HSE06 predicts that the (100) surface of AgCd2GaS4 [I-42m] (5.7 Å film) has a valence band maximum below the vacuum level of 6.79 eV.